Computed values

DFT (PBEsol) run on InAlP2 (space group P-4m2), -1.5% biaxial strain in the (100) plane finished: lowest optical phonon frequency at Γ (imaginary shown as negative) = 57.61 cm-1
DFT (r2SCAN) run on BaNi2Al2 (space group C2/m) finished: formation energy from the elements = -0.29 eV/atom
DFT (r2SCAN) run on anti-ThCr2Si2-type Gd2BiO2, +1% [001] uniaxial strain, lateral dimensions fixed finished: DOS within ~0.2 eV of EF = 0.127 states/eV per atom, electron spin polarization in an energy window around EF = -3.38 %, max. atomic spin moment ms = 6.915 μB, strain energy per atom = 0.698 meV atom⁻¹, uniaxial tensile stress (negative in compression) = 1.092 GPa
LAK run on VGaFe2 (space group P4/mmm) (remark: doubtful: it includes the strain energy of another functional's geometry) finished: formation energy from the elements = 0.21 eV/atom
WC run on Co2Sn2Si (space group P-3m1) finished: formation energy from the elements = -0.16 eV/atom
DFT (PBEsol) run on Pb4HgSTe4 (space group R-3m) finished: crystal density = 8.571 g/cm³, mean nearest-neighbour distance = 3.088 Å, a-axis lattice constant = 4.426 Å, c = 53.87 Å, average Hg-site bond length (6 nearest neighbors) = 3.039 Å
hybrid DFT (HSE06) run on InGa2Al3As6 (space group P3m1), +3% (0001) biaxial strain finished: theoretical minimum direct band gap = 1.012 eV, strain energy per atom = 20.44 meV atom⁻¹, direction-averaged in-plane stress σip (positive for tension) = 4.361 GPa
PBEsol+SOC run on CuAl4 (space group R-3m) finished: DOS within ~0.2 eV of EF = 0.368 states/eV per atom
DFT (PBEsol) run on TlPSSe2 (space group Immm) finished: electron band mass = 0.70 m_e
DFT (PBEsol) run on As2ZrO5 (space group Cmc21) finished: electron band mass = 1.03 m_e
OFR2 run on Mn2OsSi (space group Pmmm), +2.4% (100) biaxial strain (remark: doubtful) finished: volume per atom = 12.4 A^3/atom
hybrid DFT (HSE06) run on Mg2Hg2ZnS5 (space group R3m), -0.75% (11-20) biaxial strain finished: theoretical Eg = 1.49 eV
hybrid DFT (HSE06) run on SrCu2SiAs (space group I4mm) (remark: without LO-TO splitting) finished: ω_max(Γ) = 334 cm-1
PET-OMAD-S (machine-learned potential) run on Ag4CaSb2 (space group R-3m) finished: elastic modulus C44 = 13.10 GPa, Poisson's ratio (Voigt–Reuss–Hill average) = 0.377, speed of sound (longitudinal, polycrystalline) = 3.231 km/s, shear sound speed (polycrystalline) = 1.436 km/s, Debye temperature from elastic constants = 174.2 K
PET-OMAD-S (machine-learned potential) run on K2Li2SeS (space group Imma) finished: volume per atom = 22.4 A^3/atom
r2SCAN0+SOC run on Sr2AgCuS4 (space group C2/m) finished: volume per atom = 23.9 A^3/atom
r2SCAN+D3(BJ) run on germanium ditelluride (space group P21/c), P = 3 GPa finished: longest center-to-vertex distance in the Ge coordination polyhedron = 2.616 Å, relative change in volume ΔV/V0 = -13.14 %
PET-OMAD-S (machine-learned potential) run on ScTaO4 (space group P21/c) finished: Voigt–Reuss–Hill shear modulus = 93.99 GPa, Hill-averaged Young's modulus = 243.7 GPa, Poisson's ratio (Voigt–Reuss–Hill average) = 0.296, speed of sound (longitudinal, polycrystalline) = 6.912 km/s, shear sound speed (polycrystalline) = 3.717 km/s, Debye temperature from elastic constants = 542.8 K
PET-OMAD-S (machine-learned potential) run on Hg4ZnS3Se2 (space group R3m) finished: lowest optical phonon frequency at Γ (imaginary shown as negative) = 16.64 cm-1
SevenNet-l3i5 (machine-learned potential) run on BaTiRhP2 (space group F222) finished: volume per atom = 21.2 A^3/atom
mBEEF run on Li2MgSnTe4 (space group P2/m) finished: volume per atom = 26.3 A^3/atom
DFT (r2SCAN) run on iron chromium sulfide (space group C2/m), -1.6% (001) biaxial strain finished: DOS within ~0.2 eV of EF = 0.550 states/eV per atom, strain energy per atom = 6.076 meV atom⁻¹, direction-averaged in-plane stress σip (positive for tension) = -4.706 GPa
PBEsol on HSE06 bands + spin-orbit coupling run on CdAlAsSe (space group R3m), -2% (0001) biaxial strain finished: electron mobility (directional average, 300 K) = 1164 cm²/(V s), average electron mobility in the strained plane at 300 K = 1054 cm²/(V s), electron mobility perpendicular to the strained plane at 300 K = 1384 cm²/(V s), direction-averaged hole drift mobility at 300 K = 168.0 cm²/(V s), average hole mobility in the strained plane at 300 K = 215.9 cm²/(V s), hole mobility perpendicular to the strained plane at 300 K = 72.20 cm²/(V s)
PBEsol on HSE06 bands + spin-orbit coupling run on TiSiC2 (space group R3m), P = 3 GPa finished: direction-averaged hole drift mobility at 300 K = 53.61 cm²/(V s), mobility of holes parallel to the basal plane at T = 300 K = 36.13 cm²/(V s), hole mobility parallel to c at T = 300 K = 88.57 cm²/(V s)